Computed values

r²SCAN gives the bound O–vacancy pair, with the vacancy on the P site, in molybdenum monophosphide (MoP) (P-6m2, hexagonal) (O coordinated by 3 Mo) a lowest of the three local vibrational mode energies of O (host atoms fixed) of 50 meV, a second-lowest of the three local vibrational mode energies of O (host atoms fixed) of 52 meV and an energy of the highest of the three local vibrational modes of O in a frozen host lattice of 52 meV.

r²SCAN predicts that O diffusing interstitially in vanadium disilicide (VSi₂) (P6₂22, hexagonal) (at the energy maximum along the (001) in-plane migration path, 1 Si and 2 V around O) has an energy ħω of the lower of the two O modes transverse to the diffusion path (frozen lattice) of 75 meV and a ħω of O (stiffer of two modes perpendicular to the path, fixed host) of 84 meV.